{"compound": "elementary step SiH2CH3* + * → SiHCH3* + H* on Mo(110)", "method": "harmonic transition-state theory on optB88-vdW//rev-vdW-DF2", "remark": "the same calculation in rev-vdW-DF2 missed its lab check on barriers", "base-10 logarithm of the forward reaction rate constant in s⁻¹ at 200 °C": 12.9, "base-10 logarithm of the forward reaction rate constant in s⁻¹ at 300 °C": 13.0, "base-10 logarithm of the forward reaction rate constant in s⁻¹ at 400 °C": 13.1, "log10 of the reverse rate coefficient in s⁻¹ per surface site at 300 °C, for unit coverages of the reacting species": 9.5}
{"compound": "AlN(0001) with three NH2 and one NH3 per four surface Al atoms", "system": "reaction RuCpEt(CO)2 → Ru(C5H5)Et(CO)* + CO (RuCpEt(CO)2 = dicarbonyl(cyclopentadienyl)(ethyl)ruthenium), 1.00 nm² cell, gas at 10 Pa", "method": "transition-state theory on rev-vdW-DF2//r2SCAN+rVV10", "remark": "this method missed its lab check on sticking probabilities; a lower path may exist; the polar slab has an unscreened field", "k_B T² d ln k/dT for the reaction from the adsorbed state at 250 °C [eV]": 2.16, "log10[k(250 °C)/s⁻¹] for the adsorbed precursor state reacting": -7.0, "log10 of the backward rate constant (s⁻¹) at 250 °C": 7.7, "base-10 logarithm of the reactive sticking coefficient, 250 °C": -20.7}
{"compound": "monoclinic ZrO2", "space_group": "P21/c", "system": "Au on Zr's site", "method": "r2SCAN with HSE06 band edges", "remark": "a charge may not be stable", "ZPL energy for hole capture by the -2 charge state [eV]": 3.31, "reorganisation energy λ for hole capture by a centre of charge -2 [eV]": 1.05, "mean phonon energy ħω for hole capture at q = -2 [meV]": 64, "lower limit of the Huang-Rhys parameter for hole capture at q = -2": 16.5, "classical barrier for nonradiative hole capture in charge state -2 [eV]": 1.22, "photoluminescence linewidth at room temperature for recombination of a valence-band hole with the defect in charge state -2 [eV]": 0.66}
{"compound": "diffusion of the Sc self-interstitial along the coincidence interface of Al3Sc(111) with N-terminated WC-type TaN(0001)", "system": "matched at 1:4 surface cells, rotated by 0°, TaN strained by -1.6% and -1.6%", "method": "GGA-PBEsol", "remark": "the same calculation in r2SCAN missed its lab check; an idealized interface; the defect's lowest form includes an antisite, and might come apart; a path might leave an antisite behind; the defect probably lies lower away from the interface", "barrier height for diffusive migration along [10-1] [eV]": 2.62, "barrier height for diffusive migration along [-12-1] [eV]": 2.62, "lowest-direction migration energy relative to bulk [eV]": 1.80, "migration barrier in the easiest direction minus the bulk's, plus the segregation energy [eV]": -0.14}
{"compound": "Ta3S2", "space_group": "Aem2", "system": "r2SCAN structure, axes c < a < b", "method": "r2SCAN + Boltzmann transport with a constant relaxation time", "remark": "this method missed its lab check on Hall coefficients for a constant mean free path; its Fermi surface is small, so slight doping could change this greatly; so anisotropic that a polycrystal's value can lie far from the mean", "low-field ordinary Hall constant at 295 K for a field applied along the a direction (positive if hole-like) [×10⁻¹⁰ m³/C]": 181, "low-field Hall coefficient R_0 for H ∥ b at T = 295 K [×10⁻¹⁰ m³/C]": -55.4, "weak-field ordinary Hall constant at 295 K for a c-axis field (positive if hole-like) [×10⁻¹⁰ m³/C]": -115, "ordinary ⟨R_H⟩ (295 K, B → 0, orientation average) [×10⁻¹⁰ m³/C]": 3.62}
{"compound": "gas-phase reaction SiCl3(CH2CH2CH3) + SiH(OSiH3)3 → SiHCl2(CH2CH2CH3) + SiCl(OSiH3)3", "system": "second reactant: a molecular model of a hydride; surface modeled: silica", "method": "transition-state theory with Eckart tunneling on ωB97M-V//ωB97X-D3(BJ)", "remark": "not checked against measurements", "base-10 logarithm of the high-pressure-limit probability of reaction per collision at 100 °C": -30.8, "base-10 logarithm of the high-pressure-limit probability of reaction per collision at 200 °C": -25.8, "base-10 logarithm of the high-pressure-limit probability of reaction per collision at 300 °C": -22.5, "base-10 logarithm of the high-pressure-limit probability of reaction per collision at 400 °C": -20.2}
{"compound": "Hf2Si2O5N2 (amorphous)", "system": "reaction Si-N + H2O → Si-OH + H-N of one molecule with one Si-N bond, at one 1.7 Å bond picked as typical, with the attacked Si bonded to 2 O and 2 N, and the leaving N to 3 Si at angles of 122° and 123° to the bond", "method": "rev-vdW-DF2 on r2SCAN+rVV10 geometries", "remark": "barely checked against measurements; a learned potential made the glass; other bonds change too; probably about 0.2 eV too low, to judge by coupled cluster on molecules; the search is unsure in glasses with a metal; the highest of 2 saddles; includes the molecule's move from another atom, where it may react more easily; the attacked bond doesn't fully break; a higher saddle may lie on the way", "barrier to reaction from the molecule's energetically most favourable state beside the bond [eV]": 2.65}
{"compound": "methylated a-SiO2 representing SiOCH, with surface densities of 2.8 nm⁻² for Si-CH3 and 1.4 nm⁻² for OH", "system": "RuO4 adsorbed on a full inhibitor layer of butylphosphonic acid (bound by BuPO3H2 + OH* → PC4H10O3* + H2O; 0.7 per nm²), 1.45 nm² cell", "method": "transition-state theory on rev-vdW-DF2//r2SCAN+rVV10", "remark": "not checked against measurements; one patch of a glass that a learned potential made; the slab may have a lower form; with estimated vibrations", "base-10 logarithm of the rate constant for desorption of the intact molecule in s⁻¹ at 150 °C": 12.9}
{"compound": "low-density a-InGaZnO4 (ρ = 4.75 g/cm³)", "system": "O atom (bonded to 2 In and 2 Zn; 3.33 Å from the defect) at an O vacancy holding one H (charge -1; as H on metal; the missing O was bonded to 2 In and 1 Ga; nearest metals Ga at 1.9 Å, In at 2.0 Å, In at 2.2 Å, Zn at 3.3 Å and Zn at 3.4 Å)", "method": "r²SCAN", "remark": "not checked against measurements; a learned potential made the glass; the structure isn't a minimum in HSE06; metals trap two of the electrons, and in HSE06 such forms are almost never as stable as charge +1; without the cell's charged background, about 0.2 eV higher per unit of positive charge; with the core hole its sign may differ", "initial-state O 1s core-level binding energy shift relative to the O average in the defect-free film [eV]": -0.55, "initial-state oxygen 1s core-electron binding energy minus that of the same atom without the defect [eV]": -0.29}
{"compound": "Ru(0001) (clean surface)", "system": "reaction HfCl4 → HfCl3* + Cl* at a full inhibitor layer of benzotriazole (bound by benzotriazole → C6H5N3*; 1.9 per nm²), 1.57 nm² cell", "method": "rev-vdW-DF2//r2SCAN+rVV10", "remark": "not checked against measurements", "apparent barrier (transition state vs. separated reactants) [eV]": -2.01, "activation barrier from the adsorbed state [eV]": 0.21, "shift of the transition-state energy by the inhibitor, inhibited less uninhibited surface, each at its best site [eV]": 0.31, "reaction energy to the adsorbed products, relative to the separated reactants [eV]": -2.09}
{"compound": "gas-phase ion-pair formation e⁻ + InMe(NH2)2 → InMe(NH2)⁺ + NH2⁻ + e⁻", "method": "r2SCAN-D4//ωB97X-D3(BJ)", "remark": "not checked against measurements", "thermochemical threshold E_th(0 K) [eV]": 8.67}
{"compound": "wurtzite GaN", "space_group": "P63mc", "system": "Si on Ga's site next to a vacancy of Ga, charge +1, spin 3/2, about C1 symmetry, nucleus: N with 3 Ga at 1.92 to 1.94 Å, 3.6 Å from the atom with the most spin, mean of 2 alike", "method": "HSE", "remark": "a state with opposed spins is lower; the ground state is unsure", "N_p↑ − N_p↓ in the atom's PAW sphere [electrons]": 0.546}
{"compound": "ThCr2Si2-type BaRh2As2", "system": "r2SCAN structure", "method": "r2SCAN+SOC + Boltzmann transport with a constant mean free path", "remark": "not checked against measurements", "orbital contribution to the transverse MR ratio (3-axis avg., B·λ = 100 T·nm) [%]": 0.74, "orbital contribution to the transverse MR ratio (3-axis avg., B·λ = 1000 T·nm) [%]": 30, "longitudinal orbital magnetoresistance Δρ/ρ at Bℓ = 100 T nm, averaged over three axes [%]": 0.31, "longitudinal orbital magnetoresistance Δρ/ρ at Bℓ = 1000 T nm, averaged over three axes [%]": 12}
{"compound": "gas-phase dissociation YCl3(SMe2)⁻ (in loosely held pieces) → YCl3⁻ + Me2S", "method": "ωB97M-V//ωB97X-D3(BJ)", "remark": "not checked against measurements", "dissociation energy D_0 [eV]": 1.09}
{"compound": "bare TiN(100)", "system": "reaction Ru(tmm)(CO)3 → Ru(tmm)(CO)2* + CO* (Ru(tmm)(CO)3 = tricarbonyl(trimethylenemethane)ruthenium) at a full inhibitor layer of acetylacetone (enol) (bound by Hacac → C5H7O2* + ½ H2; 3.4 per nm²), 1.78 nm² cell, gas at 10 Pa", "method": "transition-state theory on r2SCAN+rVV10", "remark": "not checked against measurements; from a constrained structure, not a true saddle; its electronic state is in doubt; with estimated vibrations", "k_B T² d ln k/dT for the reaction from the adsorbed state at 250 °C [eV]": 3.12, "log10(A / s⁻¹) for the reaction from the adsorbed state at 250 °C": 11.3, "log10[k(250 °C)/s⁻¹] for the adsorbed precursor state reacting": -18.8}
{"compound": "gas-phase dissociation GeH2Ph → GeHPh + H", "method": "CCSD(T)//ωB97X-D3(BJ)", "remark": "not checked against measurements", "BDE at 0 K [eV]": 2.29}